First-principles data

When the band of the O-H stretch of weakly hydrogen-bonded OH bonded to Si (2 modes per cell) at the reacting site before the step O-SiMe3* + [AlMe2(OiPr)]2 → O-Al2Me3(OiPr)2* + SiMe4 (earlier: SiMe3(NMe2) binds at O-H and loses NMe2 as HNMe2) on α-cristobalite SiO2(101) surface with 4.9 single silanol groups per nm² (1.6 nm² cell) is calculated with rev-vdW-DF2 (remark: such values missed their lab check in r2SCAN+rVV10), the intensity-weighted ⟨ν̃_harm⟩ is 3606 cm-1.